Computed values

one-shot HSE06 on r2SCAN+rVV10 orbitals and geometries predicts that a vacuum-separated ZrO2 (011) slab containing 8 cation planes and constructed from the non-centrosymmetric orthorhombic structure (space group Pca2_1) (polar axis c, with 3 × (O replaced by 2 F) on each face per 38 Å² cell) (remark: not checked against measurements; the k-mesh can miss a band edge) has an ionization energy (IE) of the surface toward which the polarization points of 8.85 eV, an ionisation energy at the polarisation's negative face of 10.58 eV, an EA (positive polar face) of 3.67 eV, an electron affinity of the negative polar surface of 5.40 eV and a calculated Eg (counting any surface states) of 5.2 eV.
one-shot HSE06 on r2SCAN+rVV10 orbitals and geometries predicts that a vacuum-separated Hf0.5Zr0.5O2 (110) slab containing 8 cation planes and constructed from the non-centrosymmetric orthorhombic structure (space group Pca2_1) (polar axis c, Hf and Zr in alternate planes, with 3 HF taken up on each face per 37 Å² cell) (remark: this method missed its lab check; sensitive to the arrangement of H; the k-mesh can miss a band edge) has a bulk-referenced ionization potential (average of the two surfaces) of 8.66 eV.
r2SCAN+rVV10 gives a vacuum-separated HfO2 (010) slab containing 6 cation planes and constructed from the non-centrosymmetric orthorhombic structure (space group Pca2_1) (polar axis c, with 4 H2O taken up on each face per 26 Å² cell) (remark: the same calculation in HSE06 missed its lab check; some molecules are loosely bound and turn easily; sensitive to the arrangement of H; the k-mesh can miss a band edge) a bulk-referenced ionization potential (average of the two surfaces) of 7.85 eV.